First-principles data

formula & space group & method & result \\
\hline
monoclinic MgCrO4 & C2/m, monoclinic & r²SCAN & r2SCAN-calculated gap in the absence of spin-orbit effects 2.64 eV \\
SnAs4Se7 & P-3m1 & r2SCAN+rVV10 & mean Bader atomic volume of tin 21.4 Å³; mean Bader atomic volume of arsenic 17.9 Å³; mean Bader atomic volume of selenium 27.2 Å³ \\
tetragonal PdS & P42/mmc, tetragonal & r²SCAN & plasma frequency 0.42 eV; Fermi-surface rms average of vF 1.48 ×10⁵ m/s; ρ0λ product 480 ×10⁻¹⁶ Ω m²; smallest intraband plasma frequency 0.40 eV; largest principal value of ωp 0.44 eV; ρλ product along the best axis 418 ×10⁻¹⁶ Ω m² \\
hexagonal Nb3InBi5 & P6/mmm, hexagonal & r2SCAN+rVV10 & Im ε_inter at ħω = 3 eV 18; Im ε_inter at ħω = 5 eV 8.4 \\
HfOs2 & P63/mmc & r²SCAN & interband ε2 averaged over 800–2500 nm 67 \\
tetragonal CaPd2Zn2 & I4/mmm, tetragonal & r²SCAN & palladium 4d occupation number per atom 9.6; DOS-weighted average of E − EF over occupied Pd 4d states -3.14 eV; zinc 3d occupation number per atom 10; DOS-weighted average of E − EF over occupied Zn 3d states -7.38 eV \\
orthorhombic NiIr5 & Pmmn, orthorhombic & r²SCAN & maximum integrated spin magnetization within an atomic sphere 0.30 Bohr magnetons \\
orthorhombic La2MnFeSi4 & Amm2, orthorhombic & r²SCAN & EFG Vzz (Mn) 0.19 ×10²¹ V/m²; electric field gradient asymmetry η at the manganese nucleus 0.96; magnitude of e²qQ/h at the Mn site 1.55 MHz; highest zero-field quadrupole resonance frequency of the Mn nuclei 0.413 MHz; EFG Vzz (Fe) 3.13 ×10²¹ V/m²; electric field gradient asymmetry η at the iron nucleus 0.44 \\